{"compound": "layered lithium niobite", "system": "(0001) in-plane biaxial strain of -0.5%", "method": "GGA-PBE", "lowest Γ-point phonon frequency excluding acoustic modes (imaginary reported as negative) [cm-1]": 66.12, "mean high-frequency relative permittivity": 8.561}
{"compound": "SnBiSbS4", "space_group": "R3m", "method": "rVV10", "lowest Γ-point phonon frequency excluding acoustic modes (imaginary reported as negative) [cm-1]": 28.35}
{"compound": "rhombohedral ThGa2C", "space_group": "R-3m", "method": "GGA-PBEsol", "lowest Γ-point phonon frequency excluding acoustic modes (imaginary reported as negative) [cm-1]": -245.1}
{"compound": "B3P2As", "space_group": "Imm2", "method": "GGA-PBEsol", "lowest Γ-point phonon frequency excluding acoustic modes (imaginary reported as negative) [cm-1]": 217.5}
{"compound": "tetragonal Pt2NCl", "space_group": "P-4m2", "method": "GGA-PBEsol", "lowest Γ-point phonon frequency excluding acoustic modes (imaginary reported as negative) [cm-1]": 102.0}
{"compound": "RuNi2Cu", "space_group": "R3m", "method": "MACE-MPA-0 (machine-learned potential)", "lowest Γ-point phonon frequency excluding acoustic modes (imaginary reported as negative) [cm-1]": 90.11}
{"compound": "monoclinic Sc2In2YAlN6", "space_group": "Cm", "method": "PET-OMat-S (machine-learned potential)", "lowest Γ-point phonon frequency excluding acoustic modes (imaginary reported as negative) [cm-1]": 76.41}
{"compound": "orthorhombic Ga3AlAs4", "space_group": "Amm2", "system": "pressurized to 8 GPa", "method": "r²SCAN", "lowest Γ-point phonon frequency excluding acoustic modes (imaginary reported as negative) [cm-1]": 54.00}
{"compound": "cubic Al3BP4", "space_group": "P-43m", "method": "GGA-PBE", "lowest Γ-point phonon frequency excluding acoustic modes (imaginary reported as negative) [cm-1]": 156.5, "mean high-frequency relative permittivity": 9.279}
{"compound": "hexagonal AgAl", "space_group": "P-6m2", "method": "SevenNet-0 (machine-learned potential)", "lowest Γ-point phonon frequency excluding acoustic modes (imaginary reported as negative) [cm-1]": 111.9}
{"compound": "hcp yttrium", "method": "GGA-PBEsol", "lowest Γ-point phonon frequency excluding acoustic modes (imaginary reported as negative) [cm-1]": 89.57}
{"compound": "orthorhombic MgZnO2", "space_group": "Pmn21", "system": "-1.6% uniaxial deformation along [001]", "method": "rigid-ion Morse (force field)", "lowest Γ-point phonon frequency excluding acoustic modes (imaginary reported as negative) [cm-1]": 69.60}
{"compound": "trigonal Zn2SeTe", "space_group": "P3m1", "method": "SevenNet-0 (machine-learned potential)", "lowest Γ-point phonon frequency excluding acoustic modes (imaginary reported as negative) [cm-1]": 44.07}
{"compound": "trigonal SnZnSeTe", "space_group": "P3m1", "method": "GGA-PBE", "lowest Γ-point phonon frequency excluding acoustic modes (imaginary reported as negative) [cm-1]": 24.94}
{"compound": "4H-zinc monosulfide", "method": "GGA-PBEsol", "lowest Γ-point phonon frequency excluding acoustic modes (imaginary reported as negative) [cm-1]": 56.88}
{"compound": "tetragonal B2PN", "space_group": "P-4m2", "system": "(001) in-plane biaxial strain of -1.6%", "method": "PBE+D3", "lowest Γ-point phonon frequency excluding acoustic modes (imaginary reported as negative) [cm-1]": 419.3}
{"compound": "orthorhombic ScBSb2", "space_group": "Amm2", "method": "SevenNet-0 (machine-learned potential)", "lowest Γ-point phonon frequency excluding acoustic modes (imaginary reported as negative) [cm-1]": -300.7}
{"compound": "tetragonal HfNbO4", "space_group": "P-4m2", "method": "MACE-MPA-0 (machine-learned potential)", "lowest Γ-point phonon frequency excluding acoustic modes (imaginary reported as negative) [cm-1]": 60.44}
{"compound": "rhombohedral SnSi3", "space_group": "R3m", "method": "GGA-PBEsol", "lowest Γ-point phonon frequency excluding acoustic modes (imaginary reported as negative) [cm-1]": 73.16}
{"compound": "trigonal Cd3Be3SSe5", "space_group": "P3m1", "method": "GGA-PBE", "lowest Γ-point phonon frequency excluding acoustic modes (imaginary reported as negative) [cm-1]": 23.14}
{"compound": "monoclinic Mn4GaAlP4", "space_group": "C2/m", "method": "SevenNet-0 (machine-learned potential)", "remark": "doubtful: it relaxed to a cell whose proportions differ from the given one's by over 8%", "lowest Γ-point phonon frequency excluding acoustic modes (imaginary reported as negative) [cm-1]": 45.47}
{"compound": "trigonal InGa3Se4", "space_group": "P3m1", "method": "PBE+D3(BJ)", "lowest Γ-point phonon frequency excluding acoustic modes (imaginary reported as negative) [cm-1]": 18.44}
{"compound": "Be2RuPt", "space_group": "P4/mmm", "system": "+3.6% shear strain between [100] and [001]", "method": "PET-OMAD-S (machine-learned potential)", "lowest Γ-point phonon frequency excluding acoustic modes (imaginary reported as negative) [cm-1]": 109.7}
{"compound": "trigonal TiZrS4", "space_group": "P3m1", "system": "+1.5% uniaxial deformation along [11-20]", "method": "LDA", "lowest Γ-point phonon frequency excluding acoustic modes (imaginary reported as negative) [cm-1]": -33.76}